TiMnTe4 in C2/m (at 8 GPa) was studied in r²SCAN+rVV10, where its d_max from Ti to its first coordination shell equals 2.694 Å and its volumetric change equals -14.46 %.
Ti2NbMoSe8 in Cm (+1.5% biaxial strain in the (100) plane) was studied in rVV10, where its d_max from Ti to its first coordination shell equals 2.656 Å and its perpendicular strain ε⊥ along the (100) normal equals -1.012 %.